{"formula": "MgTiTe", "sg": "P3m1", "xc": "r2SCAN+rVV10", "E_f [eV atom⁻¹]": -0.6}
{"formula": "ZnSb2", "sg": "P-3m1", "xc": "r2SCAN+D4", "E_f [eV atom⁻¹]": 0.0}
{"formula": "VAlO4", "sg": "C2221", "case": "ISPIN = 1", "xc": "r²SCAN", "volume per atom [A^3/atom]": 20}
{"formula": "Fe2Sr3B4C4AsP", "sg": "Aea2", "xc": "r²SCAN", "E_f [eV atom⁻¹]": -0.5}
{"formula": "LiAgF6", "sg": "R-3", "case": "no spin", "xc": "r²SCAN", "ρ [g/cc]": 3.99, "atomization energy per atom [eV atom⁻¹]": 2.63}
{"formula": "Ru3Ge7", "sg": "Im-3m", "xc": "r²SCAN", "net spin moment [Bohr magnetons per atom]": 0.0}
{"formula": "Sr2ScO3Cl", "sg": "P4/nmm", "xc": "r2SCAN+rVV10", "E_f [eV atom⁻¹]": -3.4}
{"formula": "Zn5Ni8Ti3", "sg": "Pm-3m", "case": "(110) surface, ISPIN = 1", "xc": "GGA-PBEsol", "surface energy σ [J/m²]": 1.9}
{"formula": "ZrGdO4", "sg": "P-1", "xc": "r²SCAN", "remark": "the magnetic order is undecided", "net spin moment [Bohr magnetons per atom]": 0.2}
{"formula": "Zr2GeN4", "sg": "P21/c", "xc": "the learned potential PET-MAD, at its own relaxed structure and not DFT's", "V0 (MLIP-relaxed structure) [A^3/atom]": 11.66, "MLIP formation energy (MLIP-relaxed structures) [eV atom⁻¹]": -1.135, "energy relative to competing phases from a machine-learning potential at its own optimized geometries [meV atom⁻¹]": 133}
{"formula": "CuCr2V", "sg": "P21/m", "xc": "r²SCAN", "maximum atomic magnetic moment μ_max [μB]": 2.49, "magnetization [T]": 0.00, "Fermi-level spin polarization magnitude [%]": 0.00, "lowest energy among non-FM spin configurations, referenced to FM [meV per magnetic atom]": -194}
{"formula": "LiZnIn3Bi4", "sg": "P-43m", "xc": "HSE06 with spin-orbit coupling", "HSE06 band gap including spin–orbit coupling [eV]": 0.00, "E_inv (HSE06, negative for inverted bands) [eV]": -1.63}
{"formula": "SnInBSe5", "sg": "P-1", "xc": "r2SCAN+rVV10", "ρ [g/cc]": 5.00, "decomposition energy ΔEd (compound minus competing phases) [meV atom⁻¹]": 54, "atomization energy per atom [eV atom⁻¹]": 3.62}
{"formula": "Sn2ZrHfO6", "sg": "Pc", "xc": "r2SCAN+rVV10", "calculated VBM–CBM gap [eV]": 2.3}
{"formula": "Cu4AlP2", "sg": "Pmm2", "xc": "r2SCAN+rVV10", "E_f [eV atom⁻¹]": 0.0}
{"formula": "VWCr2", "sg": "Cmmm", "xc": "r²SCAN", "net spin moment [Bohr magnetons per atom]": 0.0}
{"formula": "Cs2HgTe2O6", "sg": "C2/m", "case": "(11-2) surface", "xc": "r²SCAN", "valence band maximum below the vacuum level [eV]": 5.6}
{"formula": "Ge3N4", "sg": "Cm", "case": "(010) surface", "xc": "r²SCAN", "surface energy σ [J/m²]": 1.2}
{"formula": "Al20Co3Fe5", "sg": "Amm2", "case": "(010) surface", "xc": "r²SCAN", "electron work function [eV]": 4.2}
{"formula": "LiAgSn2F10·2H2O", "sg": "P1", "xc": "r²SCAN", "shear modulus [GPa]": 11, "tensile modulus [GPa]": 28}
{"formula": "AlMoB2O6", "sg": "Pnn2", "xc": "r2SCAN+U", "ρ [g/cc]": 4.16, "decomposition energy ΔEd (compound minus competing phases) [meV atom⁻¹]": 105}
{"formula": "Ni2BaO2", "sg": "I41/amd", "xc": "r²SCAN", "remark": "not an altermagnet", "current spin polarization P (maximized over direction) [%]": 0.00, "largest altermagnetic splitting between spin-up and spin-down bands [eV]": 0.00, "avg. altermagnetic splitting ΔE_avg [eV]": 0.000}
{"formula": "Hg2Te", "sg": "P3m1", "xc": "r2SCAN+rVV10", "volume per atom [A^3/atom]": 32}
{"formula": "Pt5Sr3Ba", "sg": "Pbcm", "xc": "r²SCAN", "E_f [eV atom⁻¹]": -0.9}